Simulation summary

Within PBEsol ΔSCF on HSE06 geometries, a Si atom (bonded to 2 O at 1.61 to 1.62 Å, 1 S at 2.11 Å and 1 Si at 2.33 Å; bonded to the added S; 1.3 Å into the amorphous SiO2 from the interface) at a Si dangling bond (backed by two O and one Si) with added SH (charge 0; 2.1 Å into the amorphous SiO2 from the interface) in a stack of SiO2/Si(110) interface (remark: atoms' shifts narrowly missed their lab check; one small model of the interface; the frozen core made Si's shifts 12% too large in test molecules) is found to have a ΔEB(Si 2p) relative to the same atom in the defect-free system of 0.31 eV, a ΔEB^initial(Si 2p) vs. the same atom without the defect of 0.43 eV and a core-hole screening contribution to the Si 2p shift with respect to the same atom in the absence of the defect of -0.12 eV.
Within r2SCAN ΔSCF on HSE06 geometries, a Si atom (bonded to 1 H at 1.43 Å and 3 O at 1.61 to 1.63 Å; bonded to the added H; 1.5 Å into the amorphous SiO2 from the interface) at interstitial H (charge -1; 2.4 Å into the amorphous SiO2 from the interface) in a stack of nitrided 4H-SiC(11-20)/SiO2 stack (remark: atoms' shifts narrowly missed their lab check; one small model of the interface; the frozen core made Si's shifts 12% too large in test molecules) is found to have a ΔEB(Si 2p) relative to the same atom in the defect-free system of -0.60 eV.